Si, interstitial W atom, charge +1, spin 1/2, about C3v symmetry, nucleus: W with 10 Si at 2.43 to 2.79 Å, part of the defect and with the most spin by r2SCAN on HSE06 geometries (remark: sensitive to the k-mesh) -> net spin on the atom (in its Voronoi cell) 0.290 electrons